ωB97X-D3(BJ) predicts that gaseous C6H5Cl⁺ (doublet, cation of: chlorobenzene) has a Hirshfeld charge on Cl of 0.23 e, a Hirshfeld partial atomic charge on the carbon without a bonded hydrogen neighbour of 0.09 e, a Hirshfeld q_min(CH) of 0.12 e, a max. signed Hirshfeld charge on one CH group of 0.20 e, a Hirshfeld spin population ρ_spin(Cl) of 0.21 and a net Hirshfeld spin on the carbon centre with no bonded hydrogen neighbours of 0.24.